{"compound": "elementary step CHNH* + * → CNH* + H* on CoSi2(111) with Si termination", "method": "RPBE//rev-vdW-DF2", "remark": "the barrier may be too low, as DFT didn't follow the whole path", "activation barrier from the adsorbed reactant [eV]": 1.22}